Simulation summary

Formula; Symmetry; System; Functional; Remark; E_form [eV per atom]
CuC2N3; Cmcm; -; DFT (LDA); doubtful: it includes the strain energy of another functional's geometry; 0.28
CuAuAgIn; P21/m, No. 11; (2+2) SL; vdW-DF2; doubtful: it includes the strain energy of another functional's geometry; 0.20